Ba$_{2}$Rh$_{3}$Pb (space group R-3m) by DFT-r2SCAN → cell volume per atom 22.6 Å³ per atom
Na$_{3}$AlF$_{6}$ (space group R3) by DFT-r2SCAN → density 2.93 g/cm³, decomposition energy ΔE$_{d}$ (compound minus competing phases) 14 meV atom⁻¹, E$_{coh}$ 4.60 eV per atom; vs expt.: Na3AlF6 (monoclinic, P21/c): density 2.9 g/cm³ (293 K)